At the GGA-PBEsol level, a neutral P vacancy (site 1 of 2) in In3N2P (P3m1) (36-atom cell) shows a density of states within about 0.4 eV of the Fermi level of 0.120 states/eV per atom. According to SevenNet-0 (machine-learned potential), yttrium manganese aluminum germanide (Y3MnAl3Ge2) (P-62m) has an elastic constant C44 of 36.15 GPa, a Poisson's ratio (Hill average) of 0.337, a longitudinal speed of sound in a polycrystal of 4.739 km/s, a transverse speed of sound in a polycrystal of 2.353 km/s and an elastic Debye temperature of 290.6 K. At the GGA-PBEsol level, a neutral Ca vacancy in Ca2Zn2In (P4/mbm) (30-atom cell, from the pure elements) shows a formation energy of 2.03 eV. According to GGA-PBEsol, the (100) face of lanthanum palladium gallium germanide (LaPd2GaGe) (P4/nmm) (4.3 Å thick layer) has a density of states within about 0.2 eV of the Fermi level of 0.639 states/eV per atom. According to optB88-vdW, the point defect Bi_Sn in SnGeSe3 (P-31m) (1 of 6 replaced) (remark: doubtful: it includes the strain energy of another functional's geometry) has a substitution energy of -0.07 eV. According to r²SCAN, W2MoCo3 intermetallic (Pmm2) has a formation energy of 0.31 eV/atom. At the r²SCAN level, the (010) face of rhodium niobium oxide (RhNbO4) (P2/c) (11.4 Å thick layer) shows a surface energy of 1.60 J/m2. According to GGA-PBEsol, Hf2CSn (R3m) has a volume of 17.0 Å³/atom. According to r²SCAN, Mg3Ir2RhGa3 intermetallic (P-62m) has a volume of 15.5 Å³/atom. At the MS0 level, Sc substituting for Hf in CsRbAg2HfSe4 (P2) (1 in 4) (remark: doubtful: it includes the strain energy of another functional's geometry) shows a substitution energy of 0.59 eV. At the GGA-PBEsol level, a neutral In vacancy (site 2 of 2) in In2Ga5PAs6 (R3m) (42-atom cell) (remark: doubtful: it relaxed to a cell whose proportions differ from the given one's by over 8%) shows a calculated gap between filled and empty levels of 0.000 eV. At the DFT-LDA level, Co2Ni3Ru (P4/mmm) shows a net magnetic moment of 0.86 μB/atom. According to r²SCAN, the (010) face of lanthanum silver fluoride (La2AgF8) (C2/m) (5.6 Å thick layer) has a density of states within about 0.2 eV of the Fermi level of 0.387 states/eV per atom. According to r²SCAN, Mn2Co2SiGe (Pmn21) has a net magnetic moment of 1.33 μB/atom. According to HSE, magnesium zirconium titanium oxide (MgZrTiO5) (C2/m) has a calculated smallest direct gap of 4.687 eV. At the GGA-PBEsol level, AgAuSb2Te2 (Cm) shows a density of 8.440 g/cm³, a mean distance to the nearest neighbour of 2.777 Å, a mean distance from Ag to its 7 nearest neighbours of 2.887 Å and a mean distance from Au to its 7 nearest neighbours of 2.877 Å. According to HISS+SOC, the neutral point defect Se_Hf (next to 2 S and 4 Se) in a sheet of HfSSe (supercell of 36 atoms) has an electron affinity of 4.80 eV. At the rSCAN level, HfTi2Ru2NiGa2Al (Amm2) shows a density of states within about 0.4 eV of the Fermi level of 0.585 states/eV per atom. According to OFR2, the neutral point defect Hf_i in hafnium platinum oxide (HfPt2O6) (P-31m) (pure-element reservoirs, 27-atom supercell) (remark: doubtful: it includes the strain energy of another functional's geometry) has a formation energy of -2.95 eV. According to GGA-PBEsol, the (100) surface of Ba2Ca2SbBiS (I4mm) (5.2 Å film) has a surface energy of 0.48 J/m2. At the r²SCAN+D3(BJ) level, W substituting for Pd (next to 5 Pd and 5 Ti) in Ti3Pd5 (P4/mmm) (1 in 20) shows a density of states within about 0.4 eV of the Fermi level of 0.784 states/eV per atom. At the r²SCAN level, a (110)-oriented film of Ba2ZnIn intermetallic (thickness ~14 Å, Sr replacing the outermost Ba atoms) shows a density of states within about 0.2 eV of the Fermi level of 0.845 states/eV per atom. According to SevenNet-l3i5 (machine-learned potential), the point defect Zn_Mg (site 3 of 3) in Mg5Y3 intermetallic (Cmmm) (1 of 20 replaced) has a substitution energy of -0.50 eV. According to r²SCAN+SOC, Ti2Pt2Pd intermetallic (P4/mbm) has a density of states within about 0.2 eV of the Fermi level of 0.567 states/eV per atom.